At the TM level, a Sb_Mg center in MgPb3S4 [C2/m] (substitution level 1/6) (remark: doubtful) shows a substitution energy of 2.78 eV.
According to PET-MAD-S 1.6 (machine-learned potential), a Se_B center in α-molybdenum diboride [P6/mmm] (substitution level 1/16) has a substitution energy of 4.59 eV.
At the PET-OMat-S (machine-learned potential) level, a La_W center in WAl12 [Im-3] (substitution level 1/4) shows a substitution energy of 3.62 eV.
At the r2SCAN+SOC level, Ag substituting for Cu (site 3 of 4) in Mg3Cu8Zn [Cm] (1 in 24) (remark: doubtful: it includes the strain energy of another functional's geometry) shows a substitution energy of 0.39 eV.
According to AM05, a Ga_Si center in zinc metasilicate (ZnSiO3) [Ibam] (substitution level 1/12) (remark: doubtful: it includes the strain energy of another functional's geometry) has a substitution energy of 5.23 eV.
According to r2SCAN+SOC, Bi substituting for Sb (site 8 of 8) in InGa7Sb8 [Cm] (1 in 24) (remark: doubtful: it includes the strain energy of another functional's geometry) has a substitution energy of 0.49 eV.
According to N12, a Pt_Ir center in MgScIrNi [F-43m] (substitution level 1/8) (remark: doubtful: it includes the strain energy of another functional's geometry) has a substitution energy of -0.64 eV.
According to optB88-vdW, a Hf_Zr center (14-fold site) in Zr3GeN [Cmcm] (substitution level 1/18) (remark: doubtful: it includes the strain energy of another functional's geometry) has a substitution energy of 0.09 eV.
According to r2SCAN+SOC, Zn substituting for Mg in MgZr2In [P4/mmm] (1 in 8) (remark: doubtful: it includes the strain energy of another functional's geometry) has a substitution energy of -0.32 eV.
At the r2SCAN+SOC level, As substituting for Sn (8-fold site) in La2Rh4AgSn3 [C222] (1 in 9) (remark: doubtful: it includes the strain energy of another functional's geometry) shows a substitution energy of -0.44 eV.
According to DFT-LDA, a Cl_O center in SrRu2O6 [P-31m] (substitution level 1/18) (remark: doubtful: it includes the strain energy of another functional's geometry) has a substitution energy of 1.77 eV.
At the HSE level, an Au_Cu center in MgCu2SbS4 [I-42m] (substitution level 1/8) (remark: doubtful: it includes the strain energy of another functional's geometry) shows a substitution energy of 0.68 eV.
According to optB86b-vdW, Hf substituting for Ta in TaB [Cmcm] (1 in 14) (remark: doubtful: it includes the strain energy of another functional's geometry) has a substitution energy of -0.04 eV.
At the optB86b-vdW level, a Hg_Ga center (site 1 of 5) in Ga5Al2As5Sb2 [P1] (substitution level 1/10) (remark: doubtful: it includes the strain energy of another functional's geometry) shows a substitution energy of 1.28 eV.
At the r2SCAN+SOC level, a Bi_Te center in HfTiSe3Te [P3m1] (substitution level 1/4) (remark: doubtful: it includes the strain energy of another functional's geometry) shows a substitution energy of 1.39 eV.
At the HSE level, an In_Si center in Ag2CuSiS4 [I-4] (substitution level 1/4) shows a substitution energy of 1.64 eV.
At the DFT-LDA level, Al substituting for Cd in Cd2SnBr6 [C2/m] (1 in 8) (remark: doubtful: it includes the strain energy of another functional's geometry) shows a substitution energy of 0.74 eV.
At the r²SCAN level, a Pt_Au center in Ba2AuSn3 [Fmmm] (substitution level 1/4) shows a substitution energy of -0.26 eV.
According to TM, a Pt_Cu center in stannite Cu2HgGeS4 [I-42m] (substitution level 1/8) (remark: doubtful: it includes the strain energy of another functional's geometry) has a substitution energy of 1.75 eV.
At the HSE level, Sn substituting for Bi in Ba2SrNBi [P2/m] (1 in 6) (remark: doubtful: it includes the strain energy of another functional's geometry) shows a substitution energy of 1.63 eV.
According to rMS-RPBEl, a Nb_Ti center in Ti2CAs [R-3m] (substitution level 1/14) (remark: doubtful: it includes the strain energy of another functional's geometry) has a substitution energy of 0.52 eV.
According to r2SCAN+SOC, Ta substituting for Ca (18-fold site) in Ca3Pt4Zn7 [P-1] (1 in 6) (remark: doubtful: it includes the strain energy of another functional's geometry) has a substitution energy of 2.33 eV.
According to SevenNet-l3i5 (machine-learned potential), an O_N center in Zr8C5N3 [R-3m] (substitution level 1/6) has a substitution energy of -1.69 eV.
According to r2SCAN+D3(BJ), Br substituting for O (site 1 of 3) in SO3 [P21/c] (1 in 24) has a substitution energy of 2.69 eV.
At the SevenNet-l3i5 (machine-learned potential) level, a Ta_Sc center in full-Heusler ScPd2Sn (substitution level 1/8) shows a substitution energy of 1.89 eV.
At the r²SCAN level, a Pt_Mn center in B2 NiMn [Pm-3m] (substitution level 1/16) shows a substitution energy of 0.09 eV.
According to r2SCAN+D3(BJ), an Al_Ga center in AgCd2GaSe4 [I-42m] (substitution level 1/5) has a substitution energy of -0.80 eV.
According to MACE-MPA-0 (machine-learned potential), a Mg_Ti center in half-Heusler TiPtGe (substitution level 1/8) has a substitution energy of 1.09 eV.
According to GGA-PBEsol, a F_N center in Ca4Pd2N [I4/mmm] (substitution level 1/5) has a substitution energy of -4.12 eV.
According to GGA-PBEsol, a Pb_Cu center in L11 PtCu (substitution level 1/16) has a substitution energy of 0.77 eV.
At the SevenNet-0 (machine-learned potential) level, W substituting for Bi (3-fold site) in laitakarite (Bi4Se3) [R-3m] (1 in 16) (remark: doubtful: it includes the strain energy of another functional's geometry) shows a substitution energy of 3.10 eV.
According to r²SCAN, a Zr_Nb center (site 2 of 2) in Ta2Nb3CN4 [P-6m2] (substitution level 1/12) has a substitution energy of -0.18 eV.